PBEsol run on Sr2PbTiO6 (space group P4mm), uniaxial strain ∥ [100]: +1% finished: volume = 14.0 Å³/atom
r²SCAN run on Al3As2Sb (space group I-4m2), +1% isotropic strain within the (001) plane finished: volume = 25.2 Å³/atom
rev-vdW-DF2 run on FeNbSe4 (space group P-6m2), +0.75% uniaxial strain along [11-20] finished: volume = 20.4 Å³/atom
PET-OMat-S (machine-learned potential) run on Gd2Mo2O7 (space group Fd-3m) finished: volume = 13.1 Å³/atom